Simulation summary

MgZnSi (space group F-43m), in the unit cell of MgZnGa; PBEsol (remark: without LO-TO splitting); highest-frequency Γ mode without LO–TO splitting 227 cm^-1
CdTiTeO6 (space group P312); B3LYP; lowest q = 0 optical phonon frequency ν_opt (minus sign if imaginary) 88.86 cm^-1
NbTaSnSe6 (space group P3m1); rVV10; atomic volume 24.2 Å3/atom
ZrVI6 (space group P-31m), at 8 GPa; HSE06+D3(BJ) (remark: not the ground state); atomic volume 27.8 Å3/atom